DFT results

Compound; Space group; Case; Method; Remark; Result
InGaZnO4 in the amorphous state; -; Zn atom (bonded to 5 O at 1.96 to 2.30 Å), pristine structure from quench run 3; r2SCAN; "such values missed their lab check; a learned potential made the glass"; "⁶⁷Zn C_Q 26.1 MHz; η (EFG) 0.72"
Mo; Im-3m, no. 229; shear displacement of 1/2[1-11] across the (110) slip plane, biaxially stretched by 2% in the plane; RPBE on r2SCAN geometries; not checked against measurements; unstable stacking fault energy γ_usf with relaxation only normal to the slip plane 1388 mJ/m²
aqueous-phase complexation reaction Ti(OH)4(H2O)2 + C4H7NO4 ⇌ Ti(C4H5NO4)(OH)2(H2O) + 3 H2O; -; ligand, in any protonation state: iminodiacetate; PBE0-D3(BJ)/SMD//B3LYP-D4 with 12 explicit outer waters; not checked against measurements, and ωB97M-V/SMD's mean absolute error on binding constants is 1.8 log units; decimal logarithm of the equilibrium constant K at 25 °C 15.0
Si (Fd-3m) doped with 0.781 at.% substitutional Al (3.9×10²⁰ cm⁻³); -; neutral dopants arranged periodically, fixed undoped r2SCAN cell, without spin-orbit interaction; HSE06 on r2SCAN geometries; not checked against measurements; "Fermi velocity relative to that of the undoped band, corrected for supercell zone folding 0.96; unfolded-band spectral weight at k_F 87 %; Al character of the band at the Fermi surface 3.0 %; host band weight on the substitution site before doping (at the Fermi surface) 0.8 %"
fluorinated monoclinic HfO2(-111), with 18.3 F per nm²; -; "O atom (bonded to C, and to Hf of the surface; accepting an H bond from O) of intact adsorbed hexafluoroacetylacetone (enol), coverage 0.76 per nm²"; HSE06 ΔSCF on r2SCAN+rVV10 geometries; "not checked against measurements; the surface is metastable, as it has a lower form; a bond of the surface opens"; core-level O 1s binding-energy shift (relative to O bonded to C in gaseous Hhfac) 0.20 eV
elementary step TiHF3(ads) + H(ads) → TiF3(ads) + H2(ads) on the Al-terminated (110) surface of Al3Ti; -; -; RPBE//rev-vdW-DF2; this method puts whole depositions too far uphill; ΔE of reaction with adsorbates at infinite separation 0.51 eV
gas-phase dissociation GaMe(OMe) → Ga(OMe) + CH3; -; -; ωB97M-V//ωB97X-D3(BJ); not checked against measurements; bond dissociation energy at 0 K 0.85 eV
gas-phase reaction S(NEt2)2 → S(NHEt)(NEt2) + C2H4; -; -; transition-state theory on ωB97M(2)//PBE0-D3(BJ); not checked against measurements; "log10 k∞ (s⁻¹) at 200 °C -18.1; log10 k∞ (s⁻¹) at 300 °C -12.6; log10 k∞ (s⁻¹) at 400 °C -8.7"
amorphous phase of In-Ga-Zn-O with 5:1:6 cation stoichiometry; -; "O atom (bonded to 1 In, 1 Ga and 2 Zn; 2.49 Å from the defect) at interstitial H (charge -1; as H on metal; nearest metals Zn at 1.7 Å, Zn at 1.8 Å, In at 2.6 Å, In at 2.9 Å and Ga at 3.0 Å)"; LAK on r2SCAN geometries; "such values missed their lab check; a learned potential made the glass; usually not the lowest form at this charge"; ¹⁷O C_Q -2.56 MHz
Hf; P63/mmc; O trapped at a vacancy; r2SCAN+rVV10 on rescaled r2SCAN geometries; "not checked against measurements; a site further from the vacancy may bind it more"; "log10 of the vacancy concentration per host atom required to trap 50% of the O at 100 °C -1.6; log10 of the vacancy concentration per host atom required to trap 50% of the O at 400 °C -1.3; log10 of the vacancy concentration per host atom required to trap 50% of the O at 800 °C -1.1"
the aqueous conversion of [FeF2(H2O)4] (octahedral, quintet) to [FeF2(H2O)2] (tetrahedral, quintet); -; balanced by liquid water; ωB97M-V/SMD//B3LYP-D4 with no outer waters; not checked against measurements; standard Gibbs energy change (ΔG°, 25 °C) 11.5 kJ/mol
interstitial O in amorphous Ga-Zn oxide (Ga:Zn = 5:1); -; at a site where it rests at charge 0 as a peroxide ion, with O bonded to Ga at 2.06 Å, Ga at 2.07 Å, and O bonded to Ga at 1.93 Å, Ga at 2.06 Å, Fermi level at the conduction band minimum, against ½O2; DD-PBE0; "a learned potential made the glass; not checked against measurements, and a related check on crystals missed; one site in one model"; "formation energy in charge state 0 0.74 eV; formation energy in charge state -2 -3.67 eV"
gas-phase dissociative electron attachment e⁻ + CuCl(vtms) → Cu(vtms) + Cl⁻; -; vtms: vinyltrimethylsilane; r2SCAN-D4//ωB97X-D3(BJ); not checked against measurements; thermodynamic threshold (T = 0 K) 1.72 eV
TaC; Fm-3m, no. 225; (100) cleavage; r2SCAN; "this method missed its lab check; leaves out plastic flow and lattice trapping"; "Griffith K_Ic for the least tough crack-front direction 1.45 MPa m^0.5; ideally brittle (Griffith) mode I toughness, maximised over crack front orientation 1.46 MPa m^0.5"
van der Waals stack of 3 MoS2 monolayers in AbA/BcB/AbA registry; -; site order: bottom to top, uppercase = anion; r2SCAN+rVV10; not checked against measurements; "valence band maximum at the Γ point with respect to the top-surface vacuum level -5.552 eV; share of the VBM partial charge density in layer 1 from the bottom 20 %; share of the VBM partial charge density in layer 2 from the bottom 60 %; share of the VBM partial charge density in layer 3 from the bottom 20 %; conduction band edge at K with respect to the vacuum level above the slab -4.383 eV; share of the CBM partial charge density in layer 1 from the bottom 50 %"
bare Ru(0001); -; "reaction [C4H9O3P]H* + HfCp(NMe2)3 → [C4H9O3P]Hf(C5H5)(NMe2)2* + HNMe2 (HfCp(NMe2)3 = (cyclopentadienyl)tris(dimethylamido)hafnium) at a full inhibitor layer of butylphosphonic acid (bound by BuPO3H2 → PC4H10O3* + ½ H2; 5.7 per nm²), less one molecule per cell,, 1.57 nm² cell, gas at 10 Pa"; transition-state theory on rev-vdW-DF2//r2SCAN+rVV10; "not checked against measurements; a spectator ligand has slipped on or left its metal; an unconfirmed saddle; the reference layer relaxed to a lower form; with estimated vibrations"; log k_b (base 10, backward reaction, s⁻¹) at 250 °C 12.2